{"compound": "Ca3Cu2Ge3", "space_group": "Cmcm", "method": "r2SCAN", "CIE L*": 74, "redness (a*)": 2, "colour coordinate b*": -2, "C* value in CIELAB color space": 3}
{"compound": "La6AsSe5", "space_group": "C2/m", "method": "r2SCAN+rVV10", "CIE L*": 46, "redness (a*)": -3, "colour coordinate b*": -3, "C* value in CIELAB color space": 4}
{"compound": "La2PdPt", "space_group": "Amm2", "method": "r2SCAN", "CIE L*": 73, "redness (a*)": 6, "colour coordinate b*": 2, "C* value in CIELAB color space": 7}
{"compound": "HfNi4As2", "space_group": "P42/mnm", "method": "r2SCAN", "CIE L*": 73, "redness (a*)": -1, "colour coordinate b*": 2, "C* value in CIELAB color space": 2}
{"compound": "ScCoGa4", "space_group": "Cmcm", "method": "r2SCAN", "CIE L*": 81, "redness (a*)": 0.00, "colour coordinate b*": -1, "C* value in CIELAB color space": 1}
{"compound": "NiAs-type chromium(II) telluride", "method": "r2SCAN", "CIE L*": 52, "redness (a*)": 5, "colour coordinate b*": -3, "C* value in CIELAB color space": 6}
{"compound": "YAgZn4", "space_group": "F-43m", "method": "r2SCAN", "CIE L*": 86, "redness (a*)": -3, "colour coordinate b*": 8, "C* value in CIELAB color space": 9}
{"compound": "Ca5Pd6Sn", "space_group": "Immm", "method": "r2SCAN", "CIE L*": 81, "redness (a*)": 2, "colour coordinate b*": 12, "C* value in CIELAB color space": 12}
{"compound": "ScPdAgAl", "space_group": "F-43m", "method": "r2SCAN", "CIE L*": 72, "redness (a*)": 12, "colour coordinate b*": 13, "C* value in CIELAB color space": 18}
{"compound": "YMg2SnN", "space_group": "P4/mmm", "method": "r2SCAN", "CIE L*": 73, "redness (a*)": -1, "colour coordinate b*": -2, "C* value in CIELAB color space": 2}
{"compound": "Pt5Ge2", "space_group": "C2/c", "method": "r2SCAN", "CIE L*": 80, "redness (a*)": 1, "colour coordinate b*": 4, "C* value in CIELAB color space": 4}
{"compound": "Ru3Ir5", "space_group": "I-4m2", "method": "r2SCAN", "CIE L*": 89, "redness (a*)": 1, "colour coordinate b*": 0.00, "C* value in CIELAB color space": 1}
{"compound": "IrPtZn6", "space_group": "Fmmm", "method": "r2SCAN", "CIE L*": 83, "redness (a*)": 3, "colour coordinate b*": 4, "C* value in CIELAB color space": 5}
{"compound": "ZrNbAu2Ge4", "space_group": "P4mm", "method": "r2SCAN", "CIE L*": 81, "redness (a*)": 0.00, "colour coordinate b*": 4, "C* value in CIELAB color space": 4}
{"compound": "CaLa2GaN", "space_group": "P4/mmm", "method": "r2SCAN+rVV10", "CIE L*": 75, "redness (a*)": 0.00, "colour coordinate b*": 3, "C* value in CIELAB color space": 3}
{"compound": "LaMg3Rh4", "space_group": "P4/mmm", "method": "r2SCAN", "CIE L*": 79, "redness (a*)": 1, "colour coordinate b*": 2, "C* value in CIELAB color space": 2}
{"compound": "Sc6Pd5Pt", "space_group": "Immm", "method": "r2SCAN", "CIE L*": 72, "redness (a*)": 7, "colour coordinate b*": 29, "C* value in CIELAB color space": 30}
{"compound": "Ti3C2O", "space_group": "C2/m", "method": "r2SCAN", "CIE L*": 60, "redness (a*)": 6, "colour coordinate b*": -7, "C* value in CIELAB color space": 10}
{"compound": "Mg2ZrZn", "space_group": "Pmmm", "method": "r2SCAN", "CIE L*": 74, "redness (a*)": 4, "colour coordinate b*": 4, "C* value in CIELAB color space": 6}
{"compound": "CaPd3Au2", "space_group": "P6/mmm", "method": "r2SCAN", "CIE L*": 82, "redness (a*)": 0.00, "colour coordinate b*": 5, "C* value in CIELAB color space": 5}
{"compound": "Sc3Hf2N4", "space_group": "C2/m", "method": "r2SCAN", "CIE L*": 76, "redness (a*)": -4, "colour coordinate b*": 9, "C* value in CIELAB color space": 10}
{"compound": "Y5Sn4", "space_group": "P63/mcm", "method": "r2SCAN", "CIE L*": 75, "redness (a*)": 2, "colour coordinate b*": 4, "C* value in CIELAB color space": 4}
{"compound": "Pd2CuAu3In3", "space_group": "P-62m", "method": "r2SCAN", "CIE L*": 83, "redness (a*)": 8, "colour coordinate b*": 11, "C* value in CIELAB color space": 13}
{"compound": "Sr2ZnIn", "space_group": "P4/mmm", "method": "r2SCAN", "CIE L*": 81, "redness (a*)": 2, "colour coordinate b*": -3, "C* value in CIELAB color space": 4}
{"compound": "Ba2Mg4AgIn3", "space_group": "P-4m2", "method": "r2SCAN", "CIE L*": 75, "redness (a*)": 8, "colour coordinate b*": -3, "C* value in CIELAB color space": 8}
{"compound": "Ti2PdP2", "space_group": "P63/mmc", "method": "r2SCAN", "CIE L*": 75, "redness (a*)": 3, "colour coordinate b*": 1, "C* value in CIELAB color space": 3}
{"compound": "CoInSn2Te", "space_group": "P4/mmm", "method": "r2SCAN+rVV10", "CIE L*": 82, "redness (a*)": -2, "colour coordinate b*": -2, "C* value in CIELAB color space": 3}
{"compound": "LaSc5Ag4", "space_group": "P4/mmm", "method": "r2SCAN", "CIE L*": 77, "redness (a*)": 2, "colour coordinate b*": 7, "C* value in CIELAB color space": 8}
{"compound": "Y3MgIn3Te8", "space_group": "R-3m", "method": "r2SCAN+rVV10", "CIE L*": 65, "redness (a*)": 0.00, "colour coordinate b*": -6, "C* value in CIELAB color space": 6}
{"compound": "Sc3RhPdPtGa3", "space_group": "P-6", "method": "r2SCAN", "CIE L*": 77, "redness (a*)": -4, "colour coordinate b*": 6, "C* value in CIELAB color space": 7}
{"compound": "Y8CP3S3", "space_group": "R-3m", "method": "r2SCAN", "CIE L*": 53, "redness (a*)": -4, "colour coordinate b*": -7, "C* value in CIELAB color space": 8}
{"compound": "Hf4MoPd3", "space_group": "P4/mmm", "method": "r2SCAN", "CIE L*": 78, "redness (a*)": -1, "colour coordinate b*": 17, "C* value in CIELAB color space": 17}